{"compound": "HfSnSe4(0 0 1) slab", "space_group": "I41/a", "system": "10.3 Å thick film", "method": "PBE", "density of states within about 0.2 eV of the Fermi level [states/eV per atom]": 0.447}
{"compound": "RbLuO2", "space_group": "R-3m", "system": "neutral H at an interstitial site, 28 atoms/cell", "method": "PBE", "net spin moment of the cell [μB]": 0.926, "largest spin moment on one atom [μB]": 0.056}
{"compound": "InGaBi2(11-20) slab", "space_group": "R-3m", "system": "4.3 Å thick film", "method": "PET-MAD-S 1.6 (machine-learned potential)", "surface energy [J/m²]": 0.28}
{"compound": "In5PAs3Sb", "space_group": "Cm", "system": "neutral vacancy on the As sublattice (site 2 of 3), 30 atoms/cell", "method": "PBEsol", "remark": "doubtful", "net spin moment of the cell [μB]": 0.241, "largest spin moment on one atom [μB]": 0.012}
{"compound": "wurtzite InN", "space_group": "P63mc", "system": "(10-10) surface, 9.2 Å film", "method": "r2SCAN", "mean distance to the nearest neighbour [Å]": 2.098, "distance between the film's outermost nuclei [Å]": 7.173, "shortest distance between two atoms [Å]": 2.045}
{"compound": "TiTaAlC", "space_group": "P63mc", "system": "neutral antisite Ta on the Ti sublattice, 32 atoms/cell", "method": "PBEsol", "density of states within about 0.4 eV of the Fermi level [states/eV per atom]": 0.342}
{"compound": "Sc3Cd", "space_group": "P63/mmc", "method": "PBE", "density of states within about 0.2 eV of the Fermi level [states/eV per atom]": 1.497}
{"compound": "tetragonal zirconium trialuminide", "system": "Ga-on-Al substitution (site 2 of 3), 8.33% Ga doping", "method": "r2SCAN", "lattice constant a [Å]": 3.995, "lattice constant c [Å]": 17.21, "mean distance from the doped site to its 12 nearest neighbours [Å]": 2.927, "change in volume per atom [%]": -0.186}
{"compound": "body-centered tetragonal indium metal", "system": "substitutional Zn, 1 of 27 replaced", "method": "r2SCAN", "mean distance from the doped site to its 12 nearest neighbours [Å]": 3.260, "change in volume per atom [%]": -1.381}
{"compound": "GaAl2N3", "space_group": "Cmc21", "system": "In substituting for Ga, 1 in 4", "method": "PET-OMat-S (machine-learned potential)", "substitution energy [eV]": 1.68}
{"compound": "Nb4C2PS", "space_group": "P-6m2", "system": "(11-20) surface, 8.3 Å film", "method": "PBE", "surface energy [J/m²]": 2.16}
{"compound": "ZrSi2", "space_group": "Cmcm", "system": "(001) surface, 9.2 Å film", "method": "PBE", "mean distance to the nearest neighbour [Å]": 2.539, "distance between the film's outermost nuclei [Å]": 7.604, "shortest distance between two atoms [Å]": 2.370}